Compound	Case	Method	Remark	Nuclear quadrupole coupling constant C_Q of ¹⁷O [MHz]	EFG tensor asymmetry
amorphous InGaZnO4 (cooled at 270 K/ps)	O atom (bonded to 2 In and 1 Ga; 2.99 Å from the defect) at an O vacancy (charge +2; the missing O was bonded to 1 In, 1 Ga and 1 Zn; nearest metals In at 1.9 Å, Zn at 2.0 Å, Ga at 2.5 Å, Ga at 3.1 Å and Ga at 3.3 Å)	DFT-r2SCAN	such values missed their lab check; a learned potential made the glass; the sign means little, as η is near 1	4.66	0.99